rev-vdW-DF2//r2SCAN+rVV10 predicts that the reaction YCl3(THF)* + THF(g) → YCl3(THF)2* at a top Y atom (originally bonded to 5 O) on bare bixbyite Y2O3(111) (1.94 nm² cell) (remark: not checked against measurements; a state may be metastable) has an energy change on ligand uptake of -0.46 eV.

ωB97M-V//r2SCAN+rVV10 predicts that the reaction AlCl* + F* + HCl(g) → AlCl2* + HF(g) at a top Al atom (originally bonded to 6 F) on six-coordinate site of α-AlF3(01-12) (surface unit cell of 1.92 nm²) (remark: not checked against measurements; a state may be metastable) has an energy change on ligand uptake of 0.85 eV.

r2SCAN+rVV10 gives the reaction ZrH2* + F* + SiH4(g) → ZrH3* + SiH3F(g) at the added Zr atom (originally bonded to 6 F) on β-ZrF4(100) with one added ZrF4 unit (1.54 nm² cell) (remark: not checked against measurements) an energy change on ligand uptake of 0.93 eV.

r2SCAN+rVV10 gives the reaction Pb(acac)* + F* + Hacac(g) → Pb(acac)2* + HF(g) at a top Pb atom (originally bonded to 7 F) on PbF2(111) in the β phase (surface unit cell of 1.35 nm²) (remark: not checked against measurements; a state may be metastable; may include a rearrangement of the surface) an energy change on ligand uptake of 0.29 eV.

r2SCAN+rVV10 predicts that the reaction La* + Cl* + HNMe2(g) → La(NMe2)* + HCl(g) at a top La atom (originally bonded to 8 Cl) on LaCl3(10-10) (1.96 nm² cell) (remark: not checked against measurements) has an energy change on ligand uptake of 1.46 eV.

r2SCAN+rVV10 predicts that the reaction CaI* + F* + HI(g) → CaI2* + HF(g) at a top Ca atom (originally bonded to 7 F) on (111) surface of CaF2 (surface unit cell of 1.52 nm²) (remark: not checked against measurements; a state may be metastable) has an energy change on ligand uptake of 0.01 eV.

rev-vdW-DF2//r2SCAN+rVV10 predicts that the reaction Hf* + F* + CH3OH(g) → Hf(OCH3)* + HF(g) at a top Hf atom (originally bonded to 6 F; already out on the surface, 6.3 Å from its lattice site) on fluorinated (-111) facet of m-HfO2 carrying 18.3 F per square nanometre (after surface restructuring, in a cell of 1.31 nm²) (remark: not checked against measurements; includes a rearrangement of the surface; the surface has many rebuilt forms, and lower ones may exist; the surface is metastable, as it has a lower form) has an energy change on ligand uptake of 0.25 eV.

RPBE//r2SCAN+rVV10 predicts that the reaction Sc* + PMe3(g) → Sc(PMe3)* at a top Sc atom (originally bonded to 6 F) on ScF3(100) surface at a six-coordinate site (surface unit cell of 1.62 nm²) (remark: not checked against measurements; a state may be metastable) has an energy change on ligand uptake of -0.46 eV.

HSE06-D3(BJ)//r2SCAN+rVV10 predicts that the reaction Mn* + Cl* + H(Me2amd)(g) → Mn(Me2amd)* + HCl(g) (Me2amd = N,N'-dimethylacetamidinate) at a top Mn atom (originally bonded to 5 Cl) on (10-14) surface of MnCl2 (surface unit cell of 1.58 nm²) (remark: not checked against measurements) has an energy change on ligand uptake of 0.50 eV.